Simulation summary

formula & method & shortest bond from adsorbate Al to surface Ir [Å] & shortest bond from adsorbate Al to surface Al [Å] & shortest bond from adsorbate Cl to surface Al [Å] & Al-C bond length within the adsorbate [Å] & longest C-H bond length within the adsorbate [Å] & C-C bond length within the adsorbate [Å] \\
\hline
Al(C2H5)Cl adsorbed on Al/Ir-terminated IrAl(110) & rev-vdW-DF2 & 2.56 & 2.83 & 2.47 & 1.97 & 1.11 & 1.53 \\